How well do first-principles methods describe GdCl3·6H2O (P2/c)?

Formation energy. Experiment gives -2863 kJ/mol for GdCl3(H2O)6, or -1.349 eV/atom (formation enthalpy, monoclinic). Calculations give -1.407 eV/atom with r2SCAN+rVV10.

Density. Measurements give 2.468 g/cm³ (Berman torsion balance). Calculations give 2.58 g/cm³ with r2SCAN+rVV10.